First-principles data

| compound | symmetry | case | method | remark | ΔE<sub>sub</sub> [eV] |
|---|---|---|---|---|---|
| Bi<sub>2</sub>Se<sub>3</sub>O<sub>10</sub> | C2/c | antimony incorporated on the selenium sublattice (3-fold site), on 1 of 6 sublattice sites | GGA-PBEsol | - | -0.2 |
| Ge3Sn2SiN8 | Pm | Bi substituting for Sn (site 1 of 2), 1 in 4 | vdW-DF-C09 | doubtful: it includes the strain energy of another functional's geometry | 3.1 |
| CsYIn2Br6 | R3 | I substituting for Br (site 1 of 2), 1 in 18 | WC | doubtful: it includes the strain energy of another functional's geometry | 0.5 |
| PtTe | R-3m | tin incorporated on the tellurium sublattice, on 1 of 14 sublattice sites | MACE-MPA-0 (machine-learned potential) | doubtful: it includes the strain energy of another functional's geometry | 0.1 |
| Ca<sub>3</sub>PtZn<sub>8</sub> | R-3m | indium incorporated on the zinc sublattice (6-fold site), on 1 of 32 sublattice sites | GGA-PBEsol | - | 0.2 |
| Sr<sub>2</sub>ZnIn<sub>2</sub> | C2/m | magnesium incorporated on the zinc sublattice, on 1 of 6 sublattice sites | r²SCAN | - | 0.2 |
| MgLaPd<sub>2</sub>Ga | I-4m2 | calcium incorporated on the lanthanum sublattice, on 1 of 5 sublattice sites | r²SCAN+SOC | doubtful: it includes the strain energy of another functional's geometry | 0.4 |
| Mg3HgSe4 | Pmn21 | Cd substituting for Hg, 1 in 4 | rSCAN | doubtful: it includes the strain energy of another functional's geometry | -1.1 |
| ordered PtSe<sub>1.6</sub>Te<sub>0.4</sub> | P-1 | sulfur incorporated on the selenium sublattice (site 1 of 4), on 1 of 16 sublattice sites | rev-vdW-DF2 | doubtful: it includes the strain energy of another functional's geometry | -0.2 |
| Zn<sub>7</sub>S<sub>5</sub>Te<sub>2</sub> | P1 | arsenic incorporated on the sulfur sublattice (site 3 of 5), on 1 of 10 sublattice sites | GGA-PBEsol | doubtful | 2.0 |
| TaTi<sub>3</sub>Si<sub>2</sub>Ge<sub>2</sub> | Pmm2 | niobium incorporated on the tantalum sublattice, on 1 of 4 sublattice sites | GGA-PBEsol | - | -0.3 |
| hP12-tungsten diboride | - | gallium incorporated on the tungsten sublattice, on 1 of 16 sublattice sites | optB86b-vdW | doubtful: it includes the strain energy of another functional's geometry | 3.0 |
| SiO<sub>2</sub> (silica) | Ama2 | hydrogen incorporated on the oxygen sublattice (site 1 of 3), on 1 of 32 sublattice sites | HSE | - | 7.0 |
| Sc<sub>2</sub>GaAl<sub>2</sub>N<sub>5</sub> | R3m | cadmium incorporated on the aluminum sublattice (site 2 of 2), on 1 of 8 sublattice sites | MACE-MPA-0 (machine-learned potential) | - | 4.9 |
| BeHg<sub>6</sub>Te<sub>7</sub> | R3 | cadmium incorporated on the mercury sublattice (site 1 of 2), on 1 of 12 sublattice sites | r²SCAN | - | -0.7 |
| Ta<sub>2</sub>AgCuAl<sub>2</sub> | Pm | niobium incorporated on the tantalum sublattice (next to 2 Ag, 7 Al, 3 Cu and 4 Ta), on 1 of 12 sublattice sites | r²SCAN | - | -0.2 |
| ordered ZnSe<sub>0.5</sub>Te<sub>0.5</sub> | Pmm2 | phosphorus incorporated on the selenium sublattice (site 2 of 2), on 1 of 6 sublattice sites | GGA-PBEsol | - | 1.6 |
| CaSiN<sub>2</sub> (calcium silicon nitride) | Pna2<sub>1</sub> | germanium incorporated on the nitrogen sublattice (site 2 of 2), on 1 of 16 sublattice sites | LDA | doubtful: it includes the strain energy of another functional's geometry | 6.0 |
| Ti<sub>3</sub>NbGe<sub>8</sub> | C222 | zirconium incorporated on the titanium sublattice (site 2 of 2), on 1 of 6 sublattice sites | PET-OMat-S (machine-learned potential) | - | -0.3 |
| SrTiVO<sub>5</sub> | C2/c | barium incorporated on the strontium sublattice, on 1 of 4 sublattice sites | r²SCAN | doubtful: the cells may differ in a second way, such as a distortion that only some of them made, so their differences needn't come from the stated change | 0.2 |
| Nb<sub>5</sub>WC<sub>2</sub>N<sub>4</sub> | P3m1 | phosphorus incorporated on the nitrogen sublattice (site 4 of 4), on 1 of 16 sublattice sites | PET-OMAD-S (machine-learned potential) | - | 2.8 |
| CdIn2O4 | I41/amd | As substituting for Cd, 1 in 4 | r²SCAN+rVV10 | - | 2.7 |
| Ca4AuAg2 | R-3m | Pt substituting for Ag, 1 in 8 | vdW-DF-cx | doubtful: it includes the strain energy of another functional's geometry | -1.5 |
| chalcopyrite AgAlS2 | I-42d | Pb substituting for Al, 1 in 8 | MACE-MPA-0+D3(BJ) (machine-learned potential) | - | 2.8 |
| Zn3Ga2Ge3N8 | Cmm2 | In substituting for Ga (site 1 of 2), 1 in 4 | r²SCAN | - | 1.6 |
| KTl<sub>4</sub>Br<sub>5</sub> | Immm | chlorine incorporated on the bromine sublattice (site 1 of 3), on 1 of 15 sublattice sites | GGA-PBEsol | doubtful: it relaxed to a cell whose proportions differ from the given one's by over 8% | -0.2 |
| Ca<sub>8</sub>As<sub>5</sub>S | I-4 | antimony incorporated on the arsenic sublattice (site 2 of 2), on 1 of 10 sublattice sites | HSE | doubtful: this method may have relaxed the cell to another structure than the given one | 0.0 |
| Sn<sub>2</sub>Si<sub>6</sub>C<sub>7</sub>Ge | Cm | boron incorporated on the carbon sublattice (site 2 of 7), on 1 of 14 sublattice sites | GGA-PBEsol | - | -0.1 |
| Cu<sub>2</sub>ZnSiS<sub>2</sub>Te<sub>2</sub> | C2 | bromine incorporated on the sulfur sublattice, on 1 of 8 sublattice sites | MACE-MPA-0 (machine-learned potential) | - | 0.5 |
| ilmenite lithium niobate | - | barium incorporated on the niobium sublattice, on 1 of 8 sublattice sites | r²SCAN | - | 8.0 |
| Y<sub>2</sub>CuTe | P2<sub>1</sub>/m | cobalt incorporated on the copper sublattice, on 1 of 8 sublattice sites | PET-OMat-S (machine-learned potential) | - | 0.1 |
| Mo<sub>2</sub>V<sub>2</sub>S<sub>3</sub>Se<sub>5</sub> | P3m1 | iron incorporated on the vanadium sublattice (next to 6 Se), on 1 of 6 sublattice sites | rev-vdW-DF2 | - | 0.7 |